We ran r²SCAN on Yb2O2S (P-3m1) (at 300 K) and found that its κ<sub>ph</sub> ∥ a is 17 W/(m·K), its lattice thermal conductivity along [010] is 17 W/(m·K) and its lattice thermal conductivity along the c axis is 9.8 W/(m·K).
When ordered In<sub>0.75</sub>Ga<sub>0.25</sub>P (P-43m) (300 K) is calculated with r²SCAN, the κ<sub>L</sub> is 50 W/(m·K), the κ<sub>L</sub> (isotopically pure) is 50 W/(m·K), the κ<sub>L</sub> at 100 nm grain size is 12 W/(m·K), the phonon thermal diffusivity is 32 mm²/s, the isochoric heat capacity Cv is 1.53 MJ/(m³ K) and the specific-heat-weighted anharmonic phonon linewidth in percent of frequency is 0.27.
When Ac2(CN2)S2 (C2/m) (at 300 K) is calculated with r²SCAN, the κ<sub>L</sub> is 6.7 W/(m·K), the κ<sub>L</sub> (isotopically pure) is 6.7 W/(m·K), the κ<sub>L</sub> at 100 nm grain size is 4.0 W/(m·K), the phonon thermal diffusivity is 4.5 mm²/s, the isochoric heat capacity Cv is 1.49 MJ/(m³ K) and the specific-heat-weighted anharmonic phonon linewidth in percent of frequency is 1.7.
When IrTaO4 (I41md) (at 600 K) is calculated with r²SCAN, the κ<sub>ph</sub> ∥ a is 6.8 W/(m·K), the lattice thermal conductivity along [010] is 6.8 W/(m·K) and the lattice thermal conductivity along the c axis is 5.8 W/(m·K).